First-principles data

Within rev-vdW-DF2, the band of the antisymmetric deformation of CH3 bonded to N (12 modes per cell) at the reacting site after the step Zn-O-H* + Hf(NMe2)4 → Zn-O-Hf(NMe2)3* + HNMe2 (earlier: ZnMe2 binds at O-H and loses Me as CH4, then H2O replaces the grafted group's Me with OH, releasing CH4) on (101)-oriented alpha-cristobalite SiO2 with 4.9 Q3 Si-OH surface sites per nm² (cell area 1.6 nm²) (remark: such values missed their lab check in r2SCAN+rVV10; the product may have lower forms) is found to have an intensity-weighted mean harmonic frequency of 1437 cm⁻¹.
A S-on-Zn antisite (S_Zn) in zinc blende ZnS (charge +1, Cs but nearly C2v symmetry, local vibrational mode: the 2nd highest of 3, an asymmetric S-S-S stretch) was studied in DFT (r2SCAN) (remark: may lie within the host's longitudinal optical band), where its ω_harm equals 362 cm⁻¹, its harmonic frequency calculated in the 64-atom host supercell with one k-point equals 363 cm⁻¹ and its harmonic frequency with ³⁴S substituted for the defect's ³²S equals 359 cm⁻¹.